crystal	space group	theory	remark	result
Y4O13NH9	P21, No. 4	r²SCAN	signs depend on the cell's orientation	e14 coefficient 0.05 C/m²; e16 coefficient -0.05 C/m²; e21 coefficient -0.05 C/m²; e22 coefficient 0.20 C/m²; e23 coefficient -0.01 C/m²; e25 coefficient 0.04 C/m²
GaPTeSe3	P1, No. 1	r²SCAN+rVV10 and r²SCAN	signs depend on the cell's orientation	e11 coefficient 0.10 C/m²; e12 coefficient -0.05 C/m²; e13 coefficient -0.02 C/m²; e14 coefficient 0.13 C/m²; e15 coefficient 0.12 C/m²; e16 coefficient 0.00 C/m²
CaGe2VO7	C2	r²SCAN+U and HSE06	signs depend on the cell's orientation	e34 coefficient -1.36 C/m²; e36 coefficient 0.29 C/m²
silver mercury aluminum selenide AgHg2AlSe4	I-42m, No. 121	r²SCAN+rVV10 and r²SCAN	signs depend on the cell's orientation	e14 coefficient -0.64 C/m²; e36 coefficient -0.26 C/m²